Within LAK with a full core hole on r²SCAN geometries, an O atom (neighbours Ga at 1.87 Å (which has 6 O), In at 2.08 Å (6 O), In at 2.12 Å (5 O); 3.84 Å from the defect) at an O vacancy (charge +2; the missing O was bonded to 2 In and 2 Zn; nearest metals In at 1.8 Å, Zn at 2.0 Å, Zn at 2.3 Å, In at 3.0 Å and Ga at 3.3 Å) in amorphous indium gallium zinc oxide with an atomic ratio of In:Ga:Zn = 2:3:1 (remark: such values missed their lab check; a learned potential made the glass) is found to have a defect-induced shift of the same atom's O K-edge onset of 0.03 eV and a shift in the center of gravity of the O K-edge absorption relative to the same atom without the defect of 0.14 eV.
Within r²SCAN with half a core hole, an O atom (neighbours Ga at 1.83 Å (which has 4 O), Zn at 1.97 Å (5 O), In at 2.05 Å (5 O); 3.6 Å from the defect) at an O vacancy (charge 0; the missing O was bonded to 2 Ga and 2 Zn; nearest metals Ga at 1.3 Å, Zn at 1.8 Å, Zn at 2.0 Å, Ga at 2.4 Å and Ga at 3.2 Å) in amorphous indium gallium zinc oxide with an atomic ratio of In:Ga:Zn = 1:2:1 (remark: such values missed their lab check; a learned potential made the glass; includes a lasting rearrangement of the glass) is found to have a defect-induced shift of the same atom's O K-edge onset of -0.07 eV and a shift in the center of gravity of the O K-edge absorption relative to the same atom without the defect of -0.06 eV.
An O atom (neighbours Zn at 1.80 Å (which has 3 O), Ga at 1.91 Å (4 O), Zn at 2.08 Å (4 O); 2.21 Å from the defect) at an O vacancy (charge +2; the missing O was bonded to 1 Ga and 3 Zn; nearest metals Ga at 2.0 Å, Zn at 2.1 Å, Zn at 2.6 Å, Zn at 2.7 Å and Ga at 3.2 Å) in amorphous oxide of Ga and Zn in the atomic ratio 1:5 was studied in LAK with a full core hole on r²SCAN geometries (remark: such values missed their lab check; a learned potential made the glass), where its defect-induced shift of the same atom's O K-edge onset equals -0.26 eV and its shift in the center of gravity of the O K-edge absorption relative to the same atom without the defect equals 0.20 eV.
An O atom (neighbours Zn at 2.03 Å (which has 4 O), In at 2.14 Å (5 O), In at 2.25 Å (6 O), In at 2.29 Å (6 O); 2.67 Å from the defect) at an O vacancy (charge 0; the missing O was bonded to 3 In and 1 Zn; nearest metals In at 1.7 Å, In at 2.2 Å, Zn at 2.3 Å, In at 2.7 Å and Zn at 3.4 Å) in amorphous In-Zn oxide (In:Zn = 2:1) was studied in r²SCAN with half a core hole (remark: such values missed their lab check; a learned potential made the glass; it may ionize in a larger cell), where its defect-induced shift of the same atom's O K-edge onset equals -0.01 eV and its shift in the center of gravity of the O K-edge absorption relative to the same atom without the defect equals -0.39 eV.
Within r²SCAN with a full core hole, an O atom (of a hydroxyl; neighbours Zn at 1.95 Å (which has 4 O), Zn at 1.95 Å (4 O), Zn at 2.35 Å (4 O); H at 0.970 Å; 0.97 Å from the defect) at interstitial H (charge +1; as a hydroxyl; nearest metals Zn at 2.3 Å, Zn at 2.4 Å, Zn at 2.5 Å, Zn at 2.8 Å and Zn at 3.2 Å) in amorphous oxide of Ga and Zn in the atomic ratio 1:1 (remark: such values missed their lab check; a learned potential made the glass) is found to have a defect-induced shift of the same atom's O K-edge onset of 2.01 eV and a shift in the center of gravity of the O K-edge absorption relative to the same atom without the defect of 0.71 eV.
Within LAK with a full core hole on r²SCAN geometries, an O atom (neighbours Ga at 1.90 Å (which has 4 O), Zn at 1.97 Å (4 O), Zn at 2.02 Å (4 O), Zn at 2.09 Å (4 O); 1.88 Å from the defect) at an O vacancy (charge +2; the missing O was bonded to 1 Ga and 2 Zn; nearest metals Zn at 1.8 Å, Ga at 2.4 Å, Zn at 2.5 Å, Zn at 2.7 Å and Ga at 2.8 Å) in amorphous indium gallium zinc oxide with an atomic ratio of In:Ga:Zn = 1:3:6 (remark: such values missed their lab check; a learned potential made the glass; includes a lasting rearrangement of the glass) is found to have a defect-induced shift of the same atom's O K-edge onset of 0.22 eV and a shift in the center of gravity of the O K-edge absorption relative to the same atom without the defect of -0.27 eV.
An O atom (neighbours In at 2.11 Å (which has 5 O), In at 2.25 Å (6 O), In at 2.30 Å (5 O), In at 2.34 Å (6 O); 2.25 Å from the defect) at an O vacancy (charge +2; the missing O was bonded to 4 In; nearest metals In at 2.3 Å, In at 2.7 Å, In at 2.7 Å, In at 2.8 Å and In at 3.4 Å) in amorphous oxide of In and Zn in the atomic ratio 5:1 was studied in r²SCAN with half a core hole (remark: such values missed their lab check; a learned potential made the glass), where its defect-induced shift of the same atom's O K-edge onset equals 0.21 eV and its shift in the center of gravity of the O K-edge absorption relative to the same atom without the defect equals -0.44 eV.
Within LAK with a full core hole on r²SCAN geometries, an O atom (of a hydroxyl; neighbours In at 2.22 Å (which has 6 O), In at 2.25 Å (6 O), In at 2.27 Å (6 O); H at 0.985 Å; 0.98 Å from the defect) at interstitial H (charge +1; as a hydroxyl; nearest metals In at 2.4 Å, In at 2.7 Å, In at 2.8 Å, In at 2.9 Å and In at 3.7 Å) in amorphous In2O3 (remark: such values missed their lab check; a learned potential made the glass) is found to have a defect-induced shift of the same atom's O K-edge onset of 2.26 eV and a shift in the center of gravity of the O K-edge absorption relative to the same atom without the defect of 0.93 eV.
An O atom (of a hydroxyl; neighbours Zn at 1.98 Å (which has 4 O), In at 2.17 Å (5 O), In at 2.58 Å (5 O); H at 0.982 Å; 0.98 Å from the defect) at interstitial H (charge +1; as a hydroxyl; nearest metals Zn at 2.5 Å, In at 2.6 Å, In at 2.9 Å, In at 3.1 Å and Ga at 3.2 Å) in amorphous indium gallium zinc oxide with an atomic ratio of In:Ga:Zn = 4:2:3 was studied in r²SCAN with half a core hole (remark: such values missed their lab check; a learned potential made the glass), where its defect-induced shift of the same atom's O K-edge onset equals 2.08 eV and its shift in the center of gravity of the O K-edge absorption relative to the same atom without the defect equals 0.97 eV.
Within r²SCAN with half a core hole, an O atom (of a hydroxyl; neighbours Ga at 2.09 Å (which has 5 O), In at 2.23 Å (5 O), In at 2.35 Å (6 O); H at 1.007 Å; 1.01 Å from the defect) at interstitial H (charge +1; as a hydroxyl; nearest metals Ga at 2.3 Å, In at 2.4 Å, In at 2.6 Å, Ga at 2.7 Å and In at 2.9 Å) in amorphous In-Ga oxide (In:Ga = 1:2) (remark: such values missed their lab check; a learned potential made the glass) is found to have a defect-induced shift of the same atom's O K-edge onset of 1.83 eV and a shift in the center of gravity of the O K-edge absorption relative to the same atom without the defect of 1.66 eV.
An O atom (neighbours Ga at 1.97 Å (which has 4 O), Ga at 1.99 Å (4 O), Zn at 2.11 Å (4 O), In at 2.30 Å (6 O); 2.21 Å from the defect) at an O vacancy (charge +2; the missing O was bonded to 1 In, 1 Ga and 1 Zn; nearest metals Ga at 2.1 Å, Zn at 2.1 Å, In at 2.3 Å, In at 3.7 Å and In at 3.8 Å) in amorphous indium gallium zinc oxide with an atomic ratio of In:Ga:Zn = 2:1:1 was studied in r²SCAN with a full core hole (remark: such values missed their lab check; a learned potential made the glass), where its defect-induced shift of the same atom's O K-edge onset equals 0.34 eV and its shift in the center of gravity of the O K-edge absorption relative to the same atom without the defect equals 0.00 eV.
Within LAK with a full core hole on r²SCAN geometries, an O atom (neighbours Zn at 1.95 Å (which has 4 O), Zn at 2.04 Å (5 O), Zn at 2.05 Å (4 O), Zn at 2.11 Å (4 O); 1.92 Å from the defect) at an O vacancy (charge +2; the missing O was bonded to 4 Zn; nearest metals Zn at 1.9 Å, Zn at 2.0 Å, Zn at 2.1 Å, Zn at 2.5 Å and Zn at 2.9 Å) in amorphous oxide of In and Zn in the atomic ratio 1:5 (remark: such values missed their lab check; a learned potential made the glass) is found to have a defect-induced shift of the same atom's O K-edge onset of 0.17 eV and a shift in the center of gravity of the O K-edge absorption relative to the same atom without the defect of -0.26 eV.